Simulation summary

formula & system & method & remark & result \\
\hline
V at the bcc Mo Σ9 (114)[1$\bar{1}$0] symmetric tilt GB & solute concentration at the boundary of 1 atom/0.84 nm² & r2SCAN meta-GGA & only its sign was checked against measurements & Rice-Wang change in cleavage work per impurity atom (negative when embrittling), impurity left in place on cleavage 0.19 eV; change in the Griffith work of interfacial separation due to the solute (solute left at the site where cleavage finds it) 0.04 J/m² \\
nitrogen-doped 2H-MoS$_{2}$ (P63/mmc) at a doping level of 7.7×10²⁰ atoms/cm³ (2.08% S-site substitution) & neutral impurities arranged periodically in the bulk layered host, at the pure host's r2SCAN+rVV10 lattice constants & r2SCAN on r2SCAN+rVV10 geometries & the same calculation in HSE06 missed its lab check & SOC-induced change in optical effective mass (undoped host, rigid bands, same hole concentration) 0.0 % \\
the reaction SiH3Cl* → SiH2Cl* + H* on Si-terminated Mo3Si(110) precovered with 17.7 F per nm² & 1.35 nm² cell & harmonic transition-state theory on RPBE//rev-vdW-DF2 & the surface itself rearranges; the layer rearranges into a higher form than its reference, and a lower one may exist; the reactant is unbound in this method, so this means little & log10 k$_{f}$(200 °C) in s⁻¹ -27.3; log10 k$_{f}$(300 °C) in s⁻¹ -20.6; log10 k$_{f}$(400 °C) in s⁻¹ -15.9 \\
bare Rh(111) & N atom (bonded to 2 C and Hf, and to Rh of the surface; one of 2 alike) of intact adsorbed HfCp(NMe2)3, coverage 1.01 per nm² & r2SCAN+rVV10 & partly dissociated, with a bond stretched by over 18% & r(N-C) 1.46 Å; r(N-Hf) 2.13 Å; interatomic distance of the N-Rh bond (adsorbate to substrate) 2.16 Å; height above the topmost non-hydrogen atom of the adsorbate-free surface 2.3 Å \\
a-GaZnO (Ga:Zn = 2:1) & O atom (bonded to 2 Ga and 1 Zn at 1.88 to 1.99 Å), non-defective cell, melt-quench realization 7 & r2SCAN with semicore states & such values missed their lab check; a learned potential made the glass & ¹⁷O NMR quadrupolar coupling parameter C_Q 2.69 MHz \\
zircon-type ZrSiO$_{4}$ & P on the Si site, total magnetic moment 0 μB for q = +1 and 1 μB for q = 0 & HISS & one charge is never the lowest (negative U); such values missed their lab check & emission FWHM at 0 K for hole capture in charge state 0 0.60 eV \\
4H-silicon carbide & complex of vanadium on the Si site and Sc on the Si site, both on k sites of Si, spin moment 0 μB in charge state 0 and 1 μB in charge state -1, metastable in charge state 0 & DD-r2SCAN & - & mass-weighted atomic displacement between the relaxed 0 and -1 charge states 0.60 amu^½ Å; maximum ionic displacement between the 0 and -1 charge states 0.07 Å \\
underdense amorphous InGaZnO$_{4}$ of density 5.24 g/cm³ & Zn atom (bonded to 5 O; 3.93 Å from the defect) at an O vacancy with one H 2.6 Å away (charge -1; as H on metal; the missing O was bonded to 2 In and 2 Zn; the metals nearest to the vacant site are In at 1.6 Å, In at 2.0 Å, Zn at 2.2 Å, Zn at 2.3 Å and Ga at 3.4 Å) & r2SCAN meta-GGA & such values missed their lab check; a learned potential made the glass; metals trap two of the electrons, and in HSE06 such forms are almost never as stable as charge +1 & C_Q (e²qQ/h) of ⁶⁷Zn 13.4 MHz; quadrupolar asymmetry 0.71 \\
alpha-gallium(III) nitride & complex of a N vacancy and Be on the Ga site, charge +1, spin 1/2, about C3v symmetry, nucleus: N with 4 Ga at 1.91 to 1.97 Å, 1.91 Å from the atom with the most spin, mean of 3 alike & PBEsol on HSE06 geometries & this charge is never the stable one & ¹⁴N isotropic hyperfine coupling constant 6.92 MHz; dipolar hyperfine coupling T of ¹⁴N (A∥ = A$_{iso}$ + 2T) 1.85 MHz; C$_{Q}$(¹⁴N) 0.58 MHz; atomic spin population (Voronoi partitioning) 0.038 electrons \\
clean, distorted cubic TaN(100) surface & surface Ta atom (bonded to 5 N, and to Cl of the adsorbate; 0.5 Å below the adsorbate-free surface's top heavy atom; one of 4 alike) beside reacted GeCl4 (split into Cl2Ge (on Ta) and 2 × Cl (on Ta)), adsorbed at an areal density of 0.65/nm² & r2SCAN ΔSCF on r2SCAN+rVV10 geometries & its lab check passed, but had no case like this; the thin slab distorts; the surface is metastable, as it has a lower form; the slab is probably too thin, so it may be 0.4 eV off; its calibration, in a metal, may not carry over; other products may be lower & BE(Ta 4f7/2) relative to the Fermi edge with single-line experimental calibration 24.09 eV \\
a-GaZnO (Ga:Zn = 1:2) & O atom (bonded to 4 Zn; 3.59 Å from the defect) at interstitial H (charge +1; as a hydroxyl; nearest metals Zn at 2.5 Å, Ga at 2.5 Å, Zn at 2.6 Å, Zn at 2.9 Å and Zn at 3.1 Å) & HSE06 on r2SCAN geometries & such values missed their lab check; a learned potential made the glass; the sign means little, as η is near 1 & ¹⁷O NMR quadrupolar coupling parameter C_Q 1.27 MHz \\
ZB gallium(III) arsenide & H on the As site, charge state -2, H relaxed off-center, resembling an interstitial–vacancy pair & HSE06 (partly with r2SCAN force constants) + T-matrix & not checked against measurements; the defect's scattering is probably a little low; a charged defect's resonance can depend on the cell's size; from a small supercell, whose images affect the defect strongly; rough, as an atom is too loosely held to be harmonic & lowest frequency of resonant phonon scattering, identified from phase shifts, sharp or broad 0.60 THz \\